DFT results

A surface Si atom (bonded to 3 N, and to F of the adsorbate; 1.8 Å below the adsorbate-free surface's top heavy atom; Si-N 1.68 to 1.72 Å, Si-adsorbate F 1.61 Å) beside reacted F2 (split into 2 × F (on Si)) on amorphous Si3N4 surface with 4.3 NH2 and 4.3 NH groups per nm² (coverage 0.86 per nm²) was studied in PBEsol ΔSCF on r2SCAN+rVV10 geometries (remark: its lab check passed, but had no case like this; one small patch, and a learned potential made the glass; the surface is metastable, as it has a lower form; other products may be lower), where its core-level Si 2p3/2 binding energy (from the vacuum level of the adsorbate-free surface, calibrated to one measured line) equals 105.34 eV and its core-level Si 2p3/2 binding-energy shift (relative to the substrate's own line) equals 0.23 eV.
Within HSE06 ΔSCF on r2SCAN+rVV10 geometries, a Si atom (in Cl3Si; bonded to 3 Cl, and to O of the surface) of reacted SiHCl3 (split into Cl3Si (on O) and H (on Si)) on dried non-crystalline SiO2 with strained, surface-exposed Si and free OH at an areal density of 1.4 nm⁻² (coverage 0.69 per nm²) (remark: its lab check passed, but had no case like this; one small patch, and a learned potential made the glass; the surface is metastable, as it has a lower form; other products may be lower) is found to have a core-level Si 2p3/2 binding energy (from the vacuum level of the adsorbate-free surface, calibrated to one measured line) of 109.41 eV and a core-level Si 2p3/2 binding-energy shift (relative to the substrate's own line) of 0.56 eV.
Within PBEsol ΔSCF on r2SCAN+rVV10 geometries, a surface Si atom (bonded to H and 2 Si, and to O of the adsorbate; 1.6 Å below the adsorbate-free surface's top heavy atom) beside reacted H2O2 (split into H2O (with no bond to the surface) and O (on Si)) on Si(100)-(2×1) with every dimer capped by one NH2 and one H, the NH2 groups aligned on one side of the row (coverage 0.85 per nm²) (remark: other products may be lower) is found to have a core-level Si 2p3/2 binding energy (from the vacuum level of the adsorbate-free surface, calibrated to one measured line) of 104.55 eV and a core-level Si 2p3/2 binding-energy shift (relative to the substrate's own line) of 1.16 eV.
A Si atom (bonded to 4 O) of gaseous tris(tert-butoxy)(hydroxy)silane (Si(OH)(OtBu)3) (isolated molecule) was studied in RPBE ΔSCF on r2SCAN+rVV10 geometries, where its core-level Si 2p3/2 binding energy (from the vacuum level, calibrated to one measured line) equals 107.28 eV and its core-level Si 2p3/2 binding-energy shift (relative to Si bonded to 4 H in gaseous SiH4) equals 0.18 eV.
Within PBEsol ΔSCF on r2SCAN+rVV10 geometries, a surface Si atom (bonded to 2 Si and 3 Ti, and to O of the adsorbate; 0.1 Å below the adsorbate-free surface's top heavy atom) beside reacted H2O2 (split into OH (on Ti) and OH (on Si and Ti)) on bare C54-TiSi2(001) (coverage 0.64 per nm²) (remark: its lab check passed, but had no case like this; the thin slab distorts; the surface is metastable, as it has a lower form; other products may be lower) is found to have a core-level Si 2p3/2 binding energy (from the Fermi level, calibrated to one measured line) of 100.09 eV and a core-level Si 2p3/2 binding-energy shift (relative to the substrate's own line) of 0.93 eV.
A Si atom (bonded to F and 3 C) of intact adsorbed SiMe3F on clean NiAl(110) (coverage 1.08 per nm²) was studied in RPBE ΔSCF on r2SCAN+rVV10 geometries (remark: its lab check passed, but had no case like this; the hole is probably overscreened in this small cell), where its core-level Si 2p3/2 binding energy (from the Fermi level, calibrated to one measured line) equals 102.12 eV.
A surface Si atom (bonded to 3 Co and 2 Si, and to O of the adsorbate; 0.2 Å below the adsorbate-free surface's top heavy atom) beside intact adsorbed CF3COOH on clean Si-Co-Si trilayer-terminated CoSi2(111) (coverage 0.91 per nm²) was studied in PBEsol ΔSCF on r2SCAN+rVV10 geometries (remark: its lab check passed, but had no case like this; at best metastable, as a reacted form is lower), where its core-level Si 2p3/2 binding energy (from the Fermi level, calibrated to one measured line) equals 99.90 eV and its core-level Si 2p3/2 binding-energy shift (relative to the substrate's own line) equals 0.32 eV.
A surface Si atom (bonded to 4 Ni and Si, and to F of the adsorbate; 0.1 Å above the adsorbate-free surface's top heavy atom) beside reacted CH2F2 (split into CH2F (on Si) and F (on Si)) on bare NiSi(010), in the setting Pnma, whose b is the shortest axis (coverage 0.89 per nm²) was studied in r2SCAN ΔSCF on r2SCAN+rVV10 geometries (remark: its lab check passed, but had no case like this; the thin slab distorts; the surface is metastable, as it has a lower form; other products may be lower), where its core-level Si 2p3/2 binding energy (from the Fermi level, calibrated to one measured line) equals 100.05 eV, its core-level Si 2p3/2 binding-energy shift (relative to the substrate's own line) equals 0.49 eV, its initial-state part of the Si 2p3/2 shift (relative to the substrate's own line) equals 0.21 eV and its final-state (screening) part of the Si 2p3/2 shift (relative to the substrate's own line) equals 0.28 eV.
A Si atom (bonded to 2 H and 2 I, and to O of the surface) of intact adsorbed SiH2I2 on hydroxylated α-Al2O3(0001) slab carrying 15.3 bridging OH groups per square nanometer of surface (coverage 0.73 per nm²) was studied in PBEsol ΔSCF on r2SCAN+rVV10 geometries (remark: its lab check passed, but had no case like this), where its core-level Si 2p3/2 binding energy (from the vacuum level of the adsorbate-free surface, calibrated to one measured line) equals 105.78 eV.